Crystal & Space group & System & Method & Average volume per atom [Å3/atom] \\
\hline
HfTi7Si8 & Pmmm & - & PET-MAD-S 1.6 (machine-learned potential) & 15 \\
Ga$_{2}$PtIrSc$_{4}$ & R$\bar{3}$m, rhombohedral & biaxial ε$_{∥}$ = +0.8%, (0001) plane & PBEsol & 18 \\
Al$_{3}$Ni & R$\bar{3}$m, rhombohedral & - & CHGNet 0.3.0 (machine-learned potential) & 14 \\
HfZn$_{4}$GeSi$_{2}$N$_{8}$ & P1, triclinic & - & PBE & 12 \\
Cs$_{6}$OBr$_{4}$ & R$\bar{3}$c, rhombohedral & - & SCAN & 43 \\
Ga2AlP2N & P3m1 & -1.5% biaxial strain in the (11-20) plane & MACE-MPA-0+D3(BJ) (machine-learned potential) & 17 \\
Si$_{4}$GeC$_{3}$ & P$\bar{4}$3m, cubic & biaxial ε$_{∥}$ = -3%, (001) plane & PET-MAD-S 1.6 (machine-learned potential) & 12 \\
In$_{2}$CTe & R3m, rhombohedral & - & PBEsol & 24 \\